Simulation summary

HfZr2S3Se3 [Cm], sheet, 2 layers; rev-vdW-DF2 (remark: doubtful); electron affinity: 5.33 eV
trigonal InHgCsCl6(11-20) surface [P312], 13.5 Å thin film; HSE06; electron affinity: 3.87 eV
orthorhombic BiSbSe3 [Pmn2_1], freestanding sheet, number of layers: 3; SG4 (remark: doubtful); electron affinity: 4.10 eV
Tl2ReCl6 [Fm-3m], (111) surface, 16.9 Å film; HISS (remark: not the ground state); electron affinity: 3.94 eV
trigonal As2Se3 [P-3m1], freestanding sheet, number of layers: 2; MS1; electron affinity: 4.51 eV
CdV2Br6, vanadium-site hafnium (Hf(V)) in a sheet, substituted fraction x = 1/10; r²SCAN (remark: doubtful); electron affinity: 3.35 eV
monoclinic Al5P2As3(100) surface [C2], 4.4 Å thin film; LDA; electron affinity: 4.80 eV
tetragonal Zn4CdO5(100) surface [I-4], 7.3 Å thin film; r²SCAN; electron affinity: 4.86 eV